Simulation summary

formula, symmetry, system, method, remark, result, measured
Mn₂WB₄, Immm, -, DFT (r2SCAN), with spin-orbit coupling, energy above the convex hull of competing phases 43 meV atom⁻¹, -
InPd₂Te, P6̄m2, -, DFT (r2SCAN), -, "ωp,mid/ωp,max (principal values) 1; planar-surface αs 43 %; visible light transmission (VLT) at 10 nm film thickness 21 %; LSPR quality factor −ε′/ε″ (λ = 633 nm) 0.00; reflectivity R(λ = 633 nm) 54 %; reflectance difference between polarizations at 633 nm 10 points", -
NbTeSe, R3m, -, "r²SCAN, for the best-conducting or the mean polarisation", -, "interband onset energy (interband ε₂ = 1, best-conducting or average polarisation) 0.62 eV", -
CsCu3O2, P-3m1, -, r²SCAN+U, -, K0 22 GPa, -
Cr₈O₂₁, P1̄, -, hybrid DFT (HSE06), -, computed bandgap energy 2.5 eV, -
VO₅As, Cc, -, DFT (r2SCAN), -, ε∞ 4.34; lowest optical phonon frequency at Γ 85 cm⁻¹; highest Γ-point phonon frequency including LO–TO splitting 1086 cm⁻¹; average frequency of the IR-active modes 282 cm⁻¹, -
Mn2Pd5Sn, Pbam, -, r²SCAN+rVV10, -, shear modulus μ 59 GPa; modulus of elasticity in tension 158 GPa, -
CdCN₂, R3̄m, -, DFT (r2SCAN), -, r2SCAN electron-phonon coupling constant λ at a doping of 0.05 holes per atom 0.185; r2SCAN ωln for hole doping of 0.05 per atom 22.5 meV; anisotropic Tc at a doping of 0.05 holes per atom (r2SCAN) 0.0 K; superconducting critical temperature Tc at a hole concentration of 0.05 per atom in r2SCAN 0.0 K, -
SnMgAsP, Cc, -, hybrid DFT (HSE06), -, computed bandgap energy 1.6 eV, -
Tl4ThSe4, C2/m, -, DFT (r2SCAN), -, electron-phonon coupling strength calculated with r2SCAN for 0.05 added electrons per atom 0.48; logarithmic moment ω_log of the r2SCAN Eliashberg spectral function at a doping level of 0.05 e⁻/atom 5.1 meV; superconducting Tc from an anisotropic r2SCAN calculation with 0.05 extra electrons/atom 0.6 K; r2SCAN-calculated critical temperature for superconductivity at an electron doping level of 0.05 per atom 0.5 K, -
Zn₂HgTe₃, Cc, -, Boltzmann equation in r²SCAN, -, "lattice thermal conductivity anisotropy ratio κ_max/κ_min at 300 K (BTE, r2SCAN) 1.31; worst-direction phonon thermal conductivity kph at 300 K (Boltzmann transport, r2SCAN) 1.46 W/m·K; mean phonon Γ/ω (r2SCAN, 300 K) 2.3 %; lattice thermal conductivity (κxx + κyy + κzz)/3 at 300 K (r2SCAN, BTE) 1.74 W/m·K", -
Co₂Fe₇ (123̄3), P3̄m1, -, DFT (r2SCAN), -, work function φ 4.2 eV, -
Mn5Cr4O12, P-1, -, r²SCAN+U, -, "Λ50 (r2SCAN+U phonon BTE, 300 K) 97.5 nm; four-phonon scattering fraction for heat-carrying modes at 300 K from the Boltzmann transport equation with r2SCAN+U 3.2 %; enhancement of lattice thermal conductivity by isotopic purification at 300 K (r2SCAN+U) 0.16 %", -
BiO(PO4), P212121, -, Boltzmann equation in r²SCAN, -, "coherence fraction κC/(κP + κC) at 300 K from r2SCAN BTE calculations 5.09 %; lattice thermal conductivity anisotropy ratio κ_max/κ_min at 300 K (BTE, r2SCAN) 1.77; worst-direction phonon thermal conductivity kph at 300 K (Boltzmann transport, r2SCAN) 2.75 W/m·K; r2SCAN Boltzmann-equation mean phonon linewidth relative to frequency at 300 K 1.80 %; avg. lattice thermal conductivity (LTC) at 300 K with the r2SCAN meta-GGA 3.7 W/m·K", -
In₃PtSr₂, Cm, -, DFT (PBEsol), -, electrical resistivity of a square nanowire 8 nm wide at 300 K 46.6 μΩ-cm, -
Ni₃TeO₆, R3, -, Boltzmann equation in the hybrid HSE06, -, "coherence fraction κC/κL at 300 K (HSE06, BTE) 1.68 %; average phonon linewidth-to-frequency ratio at 300 K from the Boltzmann transport equation with HSE06 1.32 %", -
La3Sn7, Cmmm, -, DFT (r2SCAN), -, ΔHf -0.7 eV/atom, -
Cu₃Mg₂Y₃, P6₃/mcm, -, DFT (r2SCAN), -, K0 58 GPa, -
TaLiO₂, P6₃/mmc, "gap: G0W0, wavelength: 365, period: 100, width: 30, height: 150", "Meep, on r²SCAN with the gap of G₀W₀@r²SCAN", -, extinction ratio of the wire grid at 365 nm 8.5 dB; wire-grid polarizer transmittance at 365 nm 83 %, -
Lu₂BaO₄, Cmcm, -, Boltzmann equation in the hybrid HSE06, -, "coherence fraction κC/κL at 300 K (HSE06, BTE) 5.03 %; max/min LTC anisotropy at 300 K (DFT-HSE06 + BTE) 1.64; lowest principal lattice thermal conductivity (LTC) at 300 K from an HSE06 phonon BTE calculation 5.63 W/m·K; average phonon linewidth-to-frequency ratio at 300 K from the Boltzmann transport equation with HSE06 2.47 %; average κL at 300 K (HSE06, BTE) 6.95 W/m·K; average lattice thermal conductivity at 300 K for a grain size of 20 nm (HSE06) 3.25 W/m·K", -
Ga₂CuAsTe₂ (001), I4̄m2, -, DFT (r2SCAN), may be polar, surface formation energy 1.0 J/m2, -
α-V₂O₅, Pmmn, -, DFT (r2SCAN), -, ΔHf -2.5 eV/atom, formation enthalpy = -373 kcal/mol (298 K)
V₂FeO₆, C2/c, -, derived from Berry phases for the Born charges (r²SCAN+U), -, largest principal Born effective charge of V 5.75 e, -
CoFe₈ (321), I4/mmm, -, DFT (r2SCAN), -, work function φ 4.0 eV, -
Cu₃MgSc₂, P3̄m1, -, DFT (r2SCAN), -, ρ 5.16 g/cm^3; energy above the convex hull of competing phases 11 meV atom⁻¹; atomization energy per atom 3.79 eV/atom; density of states at the Fermi level 0.60 per eV per atom, -
MnOs, Pmma, "j: 1.1, double counting: fixed, bands: r2scan, kelvin: 600", "r²SCAN+DMFT at 600 K with J = 1.1 eV and a fixed double counting, paramagnetic, with an assumed rate for phonons", -, "ρ (paramagnetic, DMFT, T = 600 K) 87 μΩ-cm; thermopower S (DMFT, PM phase, 600 K) 1 uV/K", -
ThCr2Si2C, P4/mmm, (001) surface, DFT (r2SCAN), -, surface formation energy 1.9 J/m2, -
Ni₅Fe₇, P4/mmm, -, DFT (r2SCAN), -, ρ 8.38 g/cm^3; energy above the convex hull of competing phases 15 meV atom⁻¹; atomization energy per atom 4.74 eV/atom; density of states at the Fermi level 0.64 per eV per atom, -
SnInCuSe₄ (001), I4̄, -, r²SCAN+rVV10, -, surface formation energy 0.6 J/m2, -
Zn₂GeTe₄, I4̄2m, -, Boltzmann equation in r²SCAN, -, "coherence fraction κC/(κP + κC) at 300 K from r2SCAN BTE calculations 1.26 %; lattice thermal conductivity anisotropy κ_max/κ_min at 300 K (r2SCAN) 1.42; r2SCAN phonon thermal conductivity κph in the direction of poorest heat conduction at 300 K 3.96 W/m·K; mean phonon Γ/ω (r2SCAN, 300 K) 1.1 %; lattice thermal conductivity (κxx + κyy + κzz)/3 at 300 K (r2SCAN, BTE) 4.52 W/m·K", -
CdBaPF, P4/nmm, "temperature: 300, carriers: electrons, doping: 19", DFT (r2SCAN), -, "ratio of the maximum n-type power factor along the best axis to the worst-axis power factor at the same carrier concentration (AMSET, 300 K) 13.8; peak n-type ZT at 300 K with an assumed lattice thermal conductivity 0.13; deformation potential Ξ of the conduction band 3.2 eV; ε∞ (AMSET input) 6.5; static dielectric constant used in AMSET 17.4", -
Cu₂NaTe₂, P3̄m1, -, optB86b-vdW, -, ρ 5.74 g/cm^3; energy above the convex hull of competing phases 16 meV atom⁻¹; density of states at the Fermi level 0.55 per eV per atom, -